Computed values

a-Se-Te-Ge (19 at.% Te and 9 at.% Ge, balance Se) by r²SCAN with HSE06's shift (remark: a learned potential made the glass) → RI at 1550 nm 3.022
a-Te-Sn-Se (13 at.% Sn and 5 at.% Se, balance Te) by r²SCAN with HSE06's shift (remark: a learned potential made the glass) → RI at 1550 nm 5.071
a-Te-Ga-Sb-Se (15 at.% Ga, 10 at.% Sb and 8 at.% Se, balance Te) by r²SCAN with HSE06's shift (remark: a learned potential made the glass) → RI at 1550 nm 4.338
amorphous As33Se53S14 by r²SCAN with HSE06's shift (remark: a learned potential made the glass) → RI at 1550 nm 2.726
amorphous Ga17Si12Se71 by r²SCAN with HSE06's shift (remark: a learned potential made the glass) → RI at 1550 nm 2.396
amorphous Sb40Ge13Se47 by r²SCAN with HSE06's shift (remark: a learned potential made the glass) → RI at 1550 nm 4.096
a-S-Ge-Te (21 at.% Ge and 18 at.% Te, balance S) by r²SCAN with HSE06's shift (remark: a learned potential made the glass) → RI at 1550 nm 2.458
a-Ge-Se-As (45 at.% Se and 8 at.% As, balance Ge) by r²SCAN with HSE06's shift (remark: a learned potential made the glass) → RI at 1550 nm 3.717
amorphous Ga19Se81 by r²SCAN with HSE06's shift (remark: a learned potential made the glass) → RI at 1550 nm 2.673
a-Se-S-Ge (6 at.% S and 5 at.% Ge, balance Se) by r²SCAN with HSE06's shift (remark: a learned potential made the glass) → RI at 1550 nm 2.591
a-Te-Se-As-Sb (22 at.% Se, 10 at.% As and 10 at.% Sb, balance Te) by r²SCAN with HSE06's shift (remark: a learned potential made the glass) → RI at 1550 nm 4.462
a-S-Ge-Sb (25 at.% Ge and 18 at.% Sb, balance S) by r²SCAN with HSE06's shift (remark: a learned potential made the glass) → RI at 1550 nm 2.723
a-As-Te-Ge (37 at.% Te and 18 at.% Ge, balance As) by r²SCAN with HSE06's shift (remark: a learned potential made the glass) → RI at 1550 nm 4.260
a-Se-As-Sb-Te (29 at.% As, 22 at.% Sb and 19 at.% Te, balance Se) by r²SCAN with HSE06's shift (remark: a learned potential made the glass) → RI at 1550 nm 3.789
a-Sb-Te-S (32 at.% Te and 19 at.% S, balance Sb) by r²SCAN with HSE06's shift (remark: a learned potential made the glass) → RI at 1550 nm 4.748
a-Se-As-Sb (40 at.% As and 11 at.% Sb, balance Se) by r²SCAN with HSE06's shift (remark: a learned potential made the glass) → RI at 1550 nm 3.198
a-Se-Sb-Ge-Te (18 at.% Sb, 16 at.% Ge and 11 at.% Te, balance Se) by r²SCAN with HSE06's shift (remark: a learned potential made the glass) → RI at 1550 nm 2.902
amorphous As23Sb19S58 by r²SCAN with HSE06's shift (remark: a learned potential made the glass) → RI at 1550 nm 2.637
a-Ge-S-Te (35 at.% S and 15 at.% Te, balance Ge) by r²SCAN with HSE06's shift (remark: a learned potential made the glass) → RI at 1550 nm 3.639
amorphous Ge41Se32Te27 by r²SCAN with HSE06's shift (remark: a learned potential made the glass) → RI at 1550 nm 3.797
a-Te-Ge-As-Sb (18 at.% Ge, 16 at.% As and 5 at.% Sb, balance Te) by r²SCAN with HSE06's shift (remark: a learned potential made the glass) → RI at 1550 nm 4.405
a-Te-Sb-S (34 at.% Sb and 8 at.% S, balance Te) by r²SCAN with HSE06's shift (remark: a learned potential made the glass) → RI at 1550 nm 4.812
amorphous Ge7Te77Se16 by r²SCAN with HSE06's shift (remark: a learned potential made the glass) → RI at 1550 nm 4.456
a-Si-Se-S (36 at.% Se and 21 at.% S, balance Si) by r²SCAN with HSE06's shift (remark: a learned potential made the glass) → RI at 1550 nm 2.247